C6Br4O6Ru2 [C2/m]
functional: r2SCAN+D3(BJ)
shortest distance from Ru to its first shell of neighbours: 1.879 Å
longest distance from Ru to its first shell of neighbours: 1.904 Å